First-principles data

SevenNet-l3i5 (machine-learned potential) gives CuPS$_{3}$ in P4$_{2}$/mnm an average volume per atom of 22 Å3/atom.

HISS+SOC predicts that Bi$_{3}$AsS$_{3}$ in P2$_{1}$/m (remark: doubtful: it relaxed to a cell whose proportions differ from the given one's by over 8%) has an average volume per atom of 29 Å3/atom.